First-principles data

HSE06 run on hafnon (hafnium silicate), C replacing Hf (CHf) (remark: the host's gap may be too narrow) finished: (0/1-) thermodynamic transition level above the valence band edge = 4.01 eV, (0/1-) thermodynamic transition level below the conduction band edge = 3.24 eV, (1-/2-) thermodynamic transition level above the valence band edge = 4.84 eV, (1-/2-) thermodynamic transition level below the conduction band edge = 2.41 eV, (2-/3-) thermodynamic transition level above the valence band edge = 5.69 eV, (2-/3-) thermodynamic transition level below the conduction band edge = 1.56 eV
r2SCAN with HSE06 band edges + a hydrogenic model with r2SCAN's band mass run on Al3InP4 (P-43m), Cu interstitial defect (Cu_i), alloy with ordered site occupancies (remark: a lower state may be missing; less sure for a partly filled d or f shell; the host's gap may be too narrow) finished: (1+/0) thermodynamic transition level above the valence band edge = 2.32 eV, (1+/0) thermodynamic transition level below the conduction band edge = 0.08 eV